the aqueous cleavage of the Si-Si bond of Si(SiH3)(NH2)(OH)-SiH3 (a cluster model of silicon with nitrogen) by OH⁻ (3 extra explicit H2O, [etchant] = 1 M, associative pathway) was studied in LC-ωPBE-D3(BJ)/SMD//B3LYP-D4 (remark: this method missed its lab check; the change with temperature is unreliable), where its lg(k/s⁻¹) per bond from Eyring theory at 80 °C and c(etchant) = 1 mol/L equals 4.1.
Within r2SCAN, an O atom (bonded to 1 Ga and 3 Zn; 3.10 Å from the defect) at an O vacancy holding one H (charge +1; as H on metal; the missing O was bonded to 1 In, 1 Ga and 2 Zn; nearest metals Ga at 1.7 Å, In at 2.2 Å, Zn at 2.9 Å, Zn at 3.0 Å and Zn at 3.0 Å) in amorphous In-Ga-Zn-O (In:Ga:Zn = 3:1:2) (remark: such values missed their lab check; a learned potential made the glass; includes a lasting rearrangement of the glass) is found to have a ¹⁷O quadrupolar coupling constant C_Q of -3.23 MHz and an EFG asymmetry parameter η of 0.75.
Within HSE06, cobalt at the hafnium position (Co_{Hf}) in monoclinic ordered Hf₀.₅Zr₀.₅O₂ (space group Pc, No. 7) (atomically ordered alloy, global-minimum geometry for each charge state q) (remark: not checked against measurements) is found to have a V_rel (q = -3, EF = VBM) of 6.3 Å3 and a relaxation volume at charge -3, Fermi level at the bottom of the conduction band of 1.1 Å3.
The reaction Mo(MeCp)(CO)2(NO) → Mo(MeCp)(CO)2* + NO* (Mo(MeCp)(CO)2(NO) = dicarbonyl(methylcyclopentadienyl)(nitrosyl)molybdenum) on clean Cu(111) (A = 0.88 nm², P = 10 Pa) was studied in transition-state theory on rev-vdW-DF2//r2SCAN+rVV10 (remark: this method missed its lab check on sticking probabilities; a structure isn't fully relaxed), where its common logarithm of the forward reaction rate coefficient (per second, from the adsorbed state) at 250 °C equals 6.9.
substitutional As on the Se site in freestanding 2H-MoSe₂ monolayer was studied in r2SCAN+rVV10+SOC (remark: a carrier spreads over the cell; such values missed their lab check), where its charge-state transition level (0/1-) referenced to the VBM equals 0.39 eV, its charge-state transition level (0/1-) under the CBM equals 1.07 eV and its charge-state transition energy E(0/-1) on the absolute vacuum scale equals -5.09 eV.
A surface Al atom (bonded to 4 O; 3.1 Å below the adsorbate-free surface's top heavy atom) beside reacted Mo(NMe2)4 (turned into C8H25MoN4 (with H from the slab, on O)) on amorphous Al2O3 with 7.2 OH per nm² (coverage 0.90 per nm²) was studied in r2SCAN+rVV10 (remark: one small patch, and a learned potential made the glass; the surface is metastable, as it has a lower form; other products may be lower), where its distance from Al to its nearest bonded O neighbour equals 1.74 angstrom and its distance from Al to its farthest bonded O neighbor equals 1.80 angstrom.
Within RPBE, Cl substituting for Al at the coincidence interface of Al3Sc(111) with Si-terminated 3C-SiC(111) (solute coverage 1 atom per 1.16 nm², 4:13 coincidence cell, 13.9° rotation, SiC strained 4.1% and 4.1%) (remark: the same calculation in r2SCAN missed its lab check; an idealized interface, with no sites tried inside the SiC; the conductor would break within itself first; includes a transfer of charge that parted faces wouldn't have) is found to have a Rice-Wang change in work of separation per solute atom, solute on the SiC fracture surface (negative if embrittling) of -1.96 eV.
Within r2SCAN-D4//ωB97X-D3(BJ), the dissociation of GeF(OH)₃ into Ge(OH)₃ and F in the gas phase (remark: not checked against measurements) is found to have a dissociation energy at 0 K of 5.34 eV.
A surface Si atom (bonded to 3 Co and 2 Si, and to C of the adsorbate; 0.1 Å above the adsorbate-free surface's top heavy atom; one of 2 alike) beside intact adsorbed CpH on (111)-oriented CoSi₂ with a bare surface ending in the atomic planes Si, Co, Si (surface coverage 0.91 nm⁻²) was studied in r2SCAN ΔSCF on r2SCAN+rVV10 geometries (remark: its lab check passed, but had no case like this), where its Si 2p3/2 core-level binding energy (CLBE, Fermi-level reference, aligned to one measured peak) equals 99.12 eV, its Si 2p3/2 core-level shift with respect to the substrate line equals -0.27 eV, its ΔBE_initial(Si 2p3/2) vs. substrate peak equals -0.27 eV and its final-state contribution to the Si 2p3/2 core-level shift relative to the substrate peak equals 0.00 eV.
Within HSE06 on r2SCAN geometries, a Ga atom (bonded to 4 O at 1.83 to 1.89 Å) in amorphous In-Ga-Zn-O (In:Ga:Zn = 4:2:3) (melt-quench model no. 2, without defects) (remark: such values missed their lab check; a learned potential made the glass) is found to have a C_Q (e²qQ/h) of ⁷¹Ga of -16.1 MHz.
An O atom (neighbours Zn at 1.93 Å (which has 4 O), In at 2.09 Å (4 O), In at 2.29 Å (5 O), Zn at 2.42 Å (5 O); 2.71 Å from the defect) at an O vacancy (charge +2; the missing O was bonded to 2 In and 1 Ga; nearest metals In at 2.2 Å, Ga at 2.7 Å, Zn at 2.7 Å, In at 2.7 Å and Zn at 3.0 Å) in amorphous In-Ga-Zn-O (In:Ga:Zn = 2:1:1) (spectral broadening 1 eV, measured ZnO peak used as the energy calibration standard) was studied in LAK with a full core hole on r2SCAN geometries (remark: such values missed their lab check; a learned potential made the glass), where its energy position of peak 5 of 7 in the O K-edge X-ray absorption near-edge structure equals 538.5 eV, its energy position of peak 6 of 7 in the O K-edge X-ray absorption near-edge structure equals 541.2 eV and its energy position of peak 7 of 7 in the O K-edge X-ray absorption near-edge structure equals 545.5 eV.
CsCl-type nickel monoaluminide (relaxed using the r2SCAN functional) was studied in PBEsol, where its ρλ at constant λ equals 7.25 ×10⁻¹⁶ Ω m².